Simulation summary

Calculations on the 197Au Mössbauer resonance in Pd3Cu12Au (P4/mmm) with r2SCAN yield a quadrupole splitting (Au) of -0.13 mm/s.
With r2SCAN, we obtain for the 197Au Mössbauer resonance in Pd5AuAs (P4/mmm) a quadrupole splitting (Au) of 0.58 mm/s, a field gradient Vzz (Au) of 5.50 ×10²¹ V/m² and a field gradient's asymmetry (Au) of 0.00.
With r²SCAN+rVV10, we obtain for the 197Au Mössbauer spectrum of AuBO3 (P21/c) a quadrupole splitting (Au) of -1.40 mm/s, a field gradient Vzz (Au) of -12.3 ×10²¹ V/m² and a field gradient's asymmetry (Au) of 0.68.
Calculations on the 193Ir Mössbauer resonance in TaWIr2 (Pmmm) with r2SCAN yield a quadrupole splitting (Ir) of -0.35 mm/s, a field gradient Vzz (Ir) of -2.17 ×10²¹ V/m² and a field gradient's asymmetry (Ir) of 0.46.
With r2SCAN, we obtain for the 193Ir Mössbauer resonance in Fe3Rh4Ir2 (C2/m) a quadrupole splitting (Ir) of 0.38 mm/s, a field gradient Vzz (Ir) of 2.40 ×10²¹ V/m² and a field gradient's asymmetry (Ir) of 0.38.
With r2SCAN, we obtain for the 193Ir Mössbauer spectrum of CaTaIr (P4/nmm) a quadrupole splitting (Ir) of -2.28 mm/s, a field gradient Vzz (Ir) of -14.8 ×10²¹ V/m² and a field gradient's asymmetry (Ir) of 0.00.
With r2SCAN, we obtain for the 197Au Mössbauer resonance in Zr6NiAu2 (P-62m) a quadrupole splitting (Au) of 3.48 mm/s, a field gradient Vzz (Au) of 32.8 ×10²¹ V/m² and a field gradient's asymmetry (Au) of 0.00.
With r2SCAN, we obtain for the 193Ir Mössbauer spectrum of Sc4IrAu2Zn (R-3m) a quadrupole splitting (Ir) of 0.81 mm/s, a field gradient Vzz (Ir) of 5.26 ×10²¹ V/m² and a field gradient's asymmetry (Ir) of 0.00.